First-principles data

An added Cd atom in TiAlN2 in I41/amd (an ordered alloy, having taken the site of one Ti, which it pushed off) was studied in r2SCAN, where its partial charge on cadmium from Bader analysis equals 0.90 e, its magnetic moment on the Cd atom equals 0 Bohr magnetons, its relaxation volume ΔV_rel equals 28.8 Å^3, its shortest Cd-N interatomic distance equals 2.07 Å, its shortest Cd-Al interatomic distance equals 2.25 Å and its shortest Cd-Ti interatomic distance equals 2.65 Å.